Simulation summary

formula & symmetry & case & observed & functional & remark & electron-phonon resistivity at 300 K [μΩ·cm] \\
\hline
ScTiNi$_{4}$Al$_{2}$ & P4/mmm & - & - & r2SCAN & - & 26.8 \\
V4AuGa & Cmmm & - & - & PBEsol & - & 65.4 \\
Nb$_{4}$CN$_{3}$ & Pmm2 & - & - & r2SCAN & - & 24.7 \\
Ti$_{6}$AlSiC$_{4}$ & P$\bar{6}$m2 & - & - & r2SCAN & - & 27.0 \\
TaTiSi & Fmmm & in the HfTiSi lattice & - & PBEsol & - & 41.6 \\
La$_{3}$NiAl$_{5}$ & P$\bar{6}$2m & - & - & PBEsol & - & 100.1 \\
Mg$_{3}$GaO & Pm$\bar{3}$m & - & - & r2SCAN & - & 11.2 \\
Ti$_{3}$Al & I4/mmm & in the Ti$_{3}$In lattice & unstrained Ti3Al (P63/mmc): resistivity = 210 μΩ cm & PBEsol & - & 57.8 \\
La2NiCu3 & Pmm2 & - & - & r2SCAN & - & 34.2 \\
LaPd$_{2}$Al & R$\bar{3}$m & - & - & PBEsol & - & 15.1 \\
IrAu3 & Pm-3m & - & - & PBEsol & - & 14.0 \\
Sc$_{4}$N$_{2}$SbTe & P$\bar{6}$m2 & - & - & PBEsol & - & 43.1 \\
MgYAgCu & F-43m & - & - & PBEsol & doubtful: two programs disagree under PBEsol & 25.6 \\
HfNbMo$_{3}$ & R3m & in the TaNbMo$_{3}$ lattice & - & r2SCAN & - & 10.9 \\
LaScSbTe & R3m & - & - & PBEsol & - & 21.9 \\
TiNbGa$_{6}$ & P4/mmm & - & - & r2SCAN & - & 16.4 \\
Zr3Nb3N4 & R32 & - & - & r2SCAN & doubtful & 163.1 \\
Y$_{2}$IrSi & Amm2 & - & - & PBEsol & - & 57.8 \\
Ti$_{2}$Ge & P4/nmm & - & - & r2SCAN & - & 41.3 \\
NbTiCN & P$\bar{6}$m2 & - & - & PBEsol & - & 37.2 \\
AgPd & P3m1 & - & - & PBEsol & - & 5.6 \\
BaCd$_{2}$ & Fd$\bar{3}$m & in the BaIn$_{2}$ lattice & - & PBEsol & - & 98.8 \\
MgSc2Cd & P4/mmm & on the lattice of MgSc2In & - & PBEsol & - & 31.7 \\
L12 PtCu$_{3}$ & - & - & resistivity = 2.7 μΩ cm (298 K, ordered, phonon part only) & r2SCAN & - & 3.2 \\